Simulation summary

We ran optB88-vdW on D022 VPt3 in I4/mmm and found that its average DOS within approximately ±0.2 eV of the Fermi level is 0.890 states/eV per atom, its mean Fermi velocity ⟨v_F⟩ is 3.202 10⁵ m/s, its spin polarization near the Fermi level is 31.25 % and its maximum atom-resolved spin moment is 0.625 μ_B. In the lab, VPt3 (phase not stated) shows an ordered moment of 1 μB (for V, 1.7 K, atomically ordered).
When Bi2InTl in P4/mmm is calculated with LDA, the average DOS within approximately ±0.2 eV of the Fermi level is 0.502 states/eV per atom and the mean Fermi velocity ⟨v_F⟩ is 9.328 10⁵ m/s.
We ran PBEsol on a two-dimensional crystal of HfSSe3Ta (under an in-plane biaxial strain of -1.6%) (remark: doubtful: the k-mesh, or the interpolation on it, may be too coarse) and found that its average DOS within approximately ±0.2 eV of the Fermi level is 0.333 states/eV per atom.
When BaSi2Zn2 in Imm2 is calculated with PBEsol, the average DOS within approximately ±0.2 eV of the Fermi level is 0.236 states/eV per atom.
We ran LDA on Ge2C3 in R3m (at 2 GPa) (remark: doubtful) and found that its average DOS within approximately ±0.2 eV of the Fermi level is 0.153 states/eV per atom.
When C2HfTa in P4/mmm is calculated with RPBE, the average DOS within approximately ±0.2 eV of the Fermi level is 0.264 states/eV per atom and the mean Fermi velocity ⟨v_F⟩ is 8.083 10⁵ m/s.
We ran PBEsol on NaSbSn in P4/nmm (remark: doubtful) and found that its average DOS within approximately ±0.2 eV of the Fermi level is 0.389 states/eV per atom.
When Co2Cu3Ni in P-3m1 (using the Pt2NiCu3 cell parameters) is calculated with PBE, the average DOS within approximately ±0.2 eV of the Fermi level is 1.002 states/eV per atom, the spin polarization near the Fermi level is -67.53 % and the maximum atom-resolved spin moment is 1.807 μ_B.
We ran LDA on CoNiPt2 in P3m1 (ε_biax = +3% in the (0001) plane, all other strains zero) and found that its average DOS within approximately ±0.2 eV of the Fermi level is 1.257 states/eV per atom, its mean Fermi velocity ⟨v_F⟩ is 2.939 10⁵ m/s, its spin polarization near the Fermi level is -64.78 % and its maximum atom-resolved spin moment is 1.944 μ_B.
When GeSi2Ta2Zr in Cmmm (pressure: 15 GPa) is calculated with rev-vdW-DF2, the average DOS within approximately ±0.2 eV of the Fermi level is 0.436 states/eV per atom.
We ran LDA on ReTaTe4 in P-6m2 and found that its average DOS within approximately ±0.2 eV of the Fermi level is 0.812 states/eV per atom.
We ran rSCAN on NbO4Ti in I-4m2 (under biaxial strain of -1.2% in the (001) plane) and found that its average DOS within approximately ±0.2 eV of the Fermi level is 0.447 states/eV per atom, its spin polarization near the Fermi level is 77.46 % and its maximum atom-resolved spin moment is 0.465 μ_B.